First-principles data

RuCu2 [Cmcm, #63]; LDA; DOS within ~0.4 eV of EF: 0.987 states/eV per atom
NiSiP2 [C2, #5]; PBEsol; DOS within ~0.4 eV of EF: 0.393 states/eV per atom
Nb8AsP7 [Cmm2], at 3 GPa; r2SCAN+rVV10; DOS within ~0.4 eV of EF: 0.214 states/eV per atom
Zr2TaN3 [C2/m]; HSE06; DOS within ~0.4 eV of EF: 0.304 states/eV per atom; highest Gamma-point phonon wavenumber of the calculated cell: 575.0 1/cm
Pd2AlGa [P4/mmm, #123]; r2SCAN; DOS within ~0.4 eV of EF: 0.298 states/eV per atom; highest Gamma-point phonon wavenumber of the calculated cell: 264.9 1/cm
Pd2CuIn [I4/mmm]; PBEsol; DOS within ~0.4 eV of EF: 0.267 states/eV per atom
Zr2As [P4/nmm]; r2SCAN+SOC; DOS within ~0.4 eV of EF: 0.557 states/eV per atom
Ti6IrSb [Pm-3, #200]; WC; DOS within ~0.4 eV of EF: 1.284 states/eV per atom